Computed values

Task: estimate the HSE06 result for Pb2TlKCl6 (space group R3, No. 146).
Answer: calculated band gap 4.13 eV